Computed values

When AgMgY₂ (No. 225) is calculated with r2SCAN, the density of states within about 0.2 eV of the Fermi energy is 0.911 states/eV per atom, the average electron speed at the Fermi level is 3.646 10⁵ m/s, the G_VRH is 22.80 GPa, the Hill-averaged Young's modulus is 60.11 GPa, the C11 is 72.78 GPa and the C12 is 46.22 GPa.
When L12-ordered NiPt₃ (sheared by +4.5% between the [110] and [001] axes) is calculated with vdW-DF-C09, the density of states within about 0.2 eV of the Fermi energy is 1.582 states/eV per atom, the average electron speed at the Fermi level is 2.935 10⁵ m/s, the near-E_F spin polarization is -43.26 %, the maximum spin magnetic moment on a single atom is 0.712 Bohr magnetons and the shear stress τ is 5.862 GPa.
When ordered Ti₀.₅Zr₀.₅ (No. 11) (lattice fixed to that of TiTa) is calculated with HSE06 (remark: doubtful: a control may not isolate what it is meant to, or may not be quite as described), the density of states within about 0.2 eV of the Fermi energy is 0.904 states/eV per atom.
When Pd₂Zn₃ (No. 164) is calculated with PBEsol, the density of states within about 0.2 eV of the Fermi energy is 0.369 states/eV per atom.
When NiTiZr₂ (No. 123) is calculated with WC+SOC, the density of states within about 0.2 eV of the Fermi energy is 1.052 states/eV per atom and the average electron speed at the Fermi level is 2.707 10⁵ m/s.
We ran PBEsol on As₂Sr (No. 11) and found that its density of states within about 0.2 eV of the Fermi energy is 0.142 states/eV per atom.
We ran PBEsol on CsF2 (I4/mmm) (+1.8% shear strain between [110] and [001]) and found that its density of states within about 0.2 eV of the Fermi energy is 0.460 states/eV per atom, its average electron speed at the Fermi level is 4.979 10⁵ m/s, its strain energy E_s is 0.201 meV/atom and its shear stress τ is 0.180 GPa.
When CGeSi₃Sn₅ (No. 8) (1 GPa) is calculated with optB88-vdW, the density of states within about 0.2 eV of the Fermi energy is 0.052 states/eV per atom.
When C₄SiTaTi₂ (No. 156) (uniaxially strained by -1.6% along [0001]) is calculated with LDA, the density of states within about 0.2 eV of the Fermi energy is 0.289 states/eV per atom, the strain energy E_s is 1.747 meV/atom and the uniaxial stress (tension positive) is -2.852 GPa.
When C₄MoTi₄W (No. 6) ((001) biaxial strain, ε = -1.5%) is calculated with HSE06, the density of states within about 0.2 eV of the Fermi energy is 0.171 states/eV per atom, the strain energy E_s is 8.992 meV/atom and the half-trace of the in-plane stress tensor (compression negative) is -8.877 GPa.
We ran TM on MnFe2Co3 (P4/mmm) (-1.2% biaxial strain in the (110) plane) and found that its density of states within about 0.2 eV of the Fermi energy is 0.301 states/eV per atom, its near-E_F spin polarization is 35.25 % and its maximum spin magnetic moment on a single atom is 3.174 Bohr magnetons.
When Ti3AlC (Pm-3m) (+0.75% uniaxial strain along [110]) is calculated with HSE06, the density of states within about 0.2 eV of the Fermi energy is 0.429 states/eV per atom, the strain energy E_s is 0.662 meV/atom and the uniaxial stress (tension positive) is 1.954 GPa.
We ran LDA+U on BaFeO₃ (No. 221) ((001) biaxial strain, ε_∥ = -2.25%, ε_⊥ = 0) and found that its density of states within about 0.2 eV of the Fermi energy is 0.133 states/eV per atom, its near-E_F spin polarization is 91.28 %, its maximum spin magnetic moment on a single atom is 3.573 Bohr magnetons, its strain energy E_s is 16.32 meV/atom and its half-trace of the in-plane stress tensor (compression negative) is -10.04 GPa.
We ran LAK on TaMoRu4Rh2 (P4/mmm) and found that its density of states within about 0.2 eV of the Fermi energy is 0.823 states/eV per atom.
We ran r2SCAN on SrPtCuZn (R3m) (+1.6% uniaxial strain along [1-100]) and found that its density of states within about 0.2 eV of the Fermi energy is 0.359 states/eV per atom, its average electron speed at the Fermi level is 6.588 10⁵ m/s, its strain energy E_s is 1.763 meV/atom and its uniaxial stress (tension positive) is 1.592 GPa.
We ran PBEsol on Au₂CaGa₂Sc (No. 164) (4 GPa) and found that its density of states within about 0.2 eV of the Fermi energy is 0.388 states/eV per atom.
We ran optB88-vdW on InPd₆Zr (No. 123) and found that its density of states within about 0.2 eV of the Fermi energy is 0.254 states/eV per atom.
When VW₃ (No. 63) is calculated with AM05, the density of states within about 0.2 eV of the Fermi energy is 0.396 states/eV per atom.
We ran AM05 on CaLa2AgAl3Ge2 (Amm2) and found that its density of states within about 0.2 eV of the Fermi energy is 0.454 states/eV per atom.
When AlIrTiW (No. 216) is calculated with r²SCAN+SOC, the density of states within about 0.2 eV of the Fermi energy is 0.722 states/eV per atom, the maximum spin magnetic moment on a single atom is 1.066 Bohr magnetons and the magnitude of the largest atomic orbital magnetic moment is 0.019 Bohr magnetons.
When Co₂Si (No. 225) is calculated with MS-B86bl, the density of states within about 0.2 eV of the Fermi energy is 1.226 states/eV per atom, the average electron speed at the Fermi level is 3.520 10⁵ m/s and the maximum spin magnetic moment on a single atom is 0.001 Bohr magnetons.
We ran rVV10 on TaNbGe (I4mm) (on the lattice of TaNbSn) and found that its density of states within about 0.2 eV of the Fermi energy is 0.550 states/eV per atom and its average electron speed at the Fermi level is 4.394 10⁵ m/s.
When Ta3Sn (Pm-3n) is calculated with vdW-DF3-opt1, the density of states within about 0.2 eV of the Fermi energy is 1.240 states/eV per atom.
We ran WC on InS₂Ta (No. 187) (uniaxially strained by -1.2% along [0001]) and found that its density of states within about 0.2 eV of the Fermi energy is 0.312 states/eV per atom, its average electron speed at the Fermi level is 4.799 10⁵ m/s, its strain energy E_s is 1.089 meV/atom and its uniaxial stress (tension positive) is -1.664 GPa.
We ran HSE03 on AgPd₂Pt (No. 123) (remark: doubtful) and found that its density of states within about 0.2 eV of the Fermi energy is 0.707 states/eV per atom and its average electron speed at the Fermi level is 4.008 10⁵ m/s.
We ran TM on B2 RuSi (sheared by +2.25% between the [110] and [001] axes) and found that its density of states within about 0.2 eV of the Fermi energy is 0.111 states/eV per atom, its strain energy E_s is 1.817 meV/atom and its shear stress τ is 2.173 GPa.
We ran r2SCAN on Au₂In₂PdSb (No. 160) and found that its density of states within about 0.2 eV of the Fermi energy is 0.397 states/eV per atom.
We ran LDA+U on infinite-layer LaNiO₂ ((001) biaxial strain, ε_∥ = -2.4%, ε_⊥ = 0) and found that its density of states within about 0.2 eV of the Fermi energy is 0.121 states/eV per atom, its near-E_F spin polarization is 35.49 % and its maximum spin magnetic moment on a single atom is 0.834 Bohr magnetons.
When BaPd2Au4 (I4/mmm) is calculated with WC, the density of states within about 0.2 eV of the Fermi energy is 0.390 states/eV per atom.
We ran rVV10 on GaSb3Se4Te2 (R3m) (-0.8% biaxial strain in the (0001) plane) and found that its density of states within about 0.2 eV of the Fermi energy is 0.122 states/eV per atom, its strain energy E_s is 0.859 meV/atom and its half-trace of the in-plane stress tensor (compression negative) is -0.587 GPa.
We ran optB88-vdW on ReSeTe (No. 6) and found that its density of states within about 0.2 eV of the Fermi energy is 0.303 states/eV per atom.
When MnO₄Sr₂ (No. 139) ((100) biaxial strain, ε = +2.4%) is calculated with LDA (remark: not the ground state), the density of states within about 0.2 eV of the Fermi energy is 0.212 states/eV per atom, the near-E_F spin polarization is 95.09 % and the maximum spin magnetic moment on a single atom is 2.566 Bohr magnetons. Measurements on unstrained MnO4Sr2 (K2NiF4 type, I4/mmm) find an ordered moment of 2.42 μB (for Mn, along c, neutron diffraction).